According to LDA, Sc2Al(11-20) surface (P6_3/mmc) (d_slab = 9.8 Å) has a near-Fermi-level density of states (DOS, window half-width ≈ 0.2 eV) of 1.268 states/eV per atom.